According to r2SCAN, SrLaGa4 (space group Immm) has a strontium 4d density of states at the Fermi energy per eV per strontium atom of 0.46, a lanthanum 5d density of states at the Fermi energy per eV per lanthanum atom of 0.65, a lanthanum 4f density of states at the Fermi energy per eV per lanthanum atom of 0.060, a gallium 4s density of states at the Fermi energy per eV per gallium atom of 0.010 and a gallium 4p density of states at the Fermi energy per eV per gallium atom of 0.28.